With vdW-DF-cx, we obtain for ZnSnN2 (space group P-6m2) a theoretical band gap of 0.0 eV.
With LDA, we obtain for MnCoPdNi (space group Pmm2) (-3% biaxial strain in the (001) plane) a magnetic moment per atom of 0.6 μB/atom.